ωB97M-V//ωB97X-D3(BJ) gives the gas-phase dissociation ZrCl3(SMe)⁺ → ZrCl3 + SMe⁺ (remark: not checked against measurements) a D(0 K) of 3.50 eV.
ωB97M-V//ωB97X-D3(BJ) gives the gas-phase dissociation InMe(NEtMe)⁻ → In(NEtMe) + CH3⁻ (remark: not checked against measurements) a D(0 K) of 2.37 eV.
ωB97M-V//ωB97X-D3(BJ) gives cleavage of free Si(SiH3)F⁺ into Si(SiH3) and F with the charge retained on the F fragment (remark: not checked against measurements) a D(0 K) of 15.27 eV.
ωB97M-V//ωB97X-D3(BJ) gives the gas-phase dissociation InCl2(dmae)⁺ (rearranged) → InCl(dmae)⁺ + Cl (dmae: 2-dimethylaminoethoxo) (remark: not checked against measurements) a D(0 K) of 1.99 eV.
ωB97M-V//ωB97X-D3(BJ) predicts that the gas-phase dissociation ZrCl4(NHMe2)⁺ (in loosely held pieces) → ZrCl3(NHMe2)⁺ + Cl (remark: not checked against measurements) has a D(0 K) of 1.76 eV.
ωB97M-V//ωB97X-D3(BJ) predicts that SiH3O neutral loss (SiH2(OSiH3)⁻ → SiH2⁻, gas phase) (remark: not checked against measurements) has a D(0 K) of 4.92 eV.
ωB97M-V//ωB97X-D3(BJ) gives the gas-phase dissociation SbMe2(SMe)⁻ → SbMe(SMe)⁻ + CH3 (remark: not checked against measurements) a D(0 K) of 1.15 eV.
ωB97M-V//ωB97X-D3(BJ) gives the gas-phase dissociation TaCl3I⁺ → TaCl2I⁺ + Cl (remark: not checked against measurements) a D(0 K) of 4.70 eV.
ωB97M-V//ωB97X-D3(BJ) gives the gas-phase dissociation MnCpF⁻ → MnF⁻ + Cp (remark: not checked against measurements; a ground state's spin is unsure; the ion may have a lower form) a D(0 K) of 2.16 eV.
ωB97M-V//ωB97X-D3(BJ) gives the gas-phase dissociation TiCl3(NSi2H6)⁻ → TiCl3⁻ + NSi2H6 (remark: not checked against measurements) a D(0 K) of 4.13 eV.
ωB97M-V//ωB97X-D3(BJ) predicts that the gas-phase dissociation RhCp(chd)⁻ (rearranged) → RhCp⁻ + chd (chd: 1,3-cyclohexadiene) (remark: not checked against measurements; the ion is at best metastable) has a D(0 K) of 2.37 eV.
ωB97M-V//ωB97X-D3(BJ) gives the gas-phase dissociation VO(NH2)3⁺ → V(NH2)3 + O⁺ (remark: not checked against measurements; unsure, as CCSD(T) disagrees) a D(0 K) of 11.17 eV.
ωB97M-V//ωB97X-D3(BJ) predicts that the gas-phase dissociation SiMe(OH)2⁺ → Si(OH)2⁺ + CH3 (remark: not checked against measurements) has a D(0 K) of 4.52 eV.
ωB97M-V//ωB97X-D3(BJ) predicts that the gas-phase dissociation GeHMe⁻ → GeH⁻ + CH3 (remark: not checked against measurements) has a D(0 K) of 2.33 eV.
ωB97M-V//ωB97X-D3(BJ) predicts that the gas-phase dissociation Ir(EtCp)(C2H4)2⁺ → Ir(C2H4)2⁺ + EtCp (remark: not checked against measurements; a ground state's spin is unsure) has a D(0 K) of 4.55 eV.
ωB97M-V//ωB97X-D3(BJ) gives the dissociation of CoOBr2⁻ into CoBr2 and O⁻ in the gas phase (remark: not checked against measurements; unsure, as CCSD(T) disagrees; the double hybrid and the other functionals disagree) a D(0 K) of 4.64 eV.